Simulation summary

crystal; system; functional; remark; ΔEB(Mg 2p) relative to the perfect crystal [eV]
MgO (magnesia); Pb incorporated on the Mg sublattice, charge 0, atom: Mg with 6 O at 1.95 to 2.13 Å, 4.3 Å from the defect; PBEsol ΔSCF on r²SCAN geometries; "such values missed their lab check, which had only other elements; the frozen core may make Mg's shifts 10 to 20% too large"; -0.35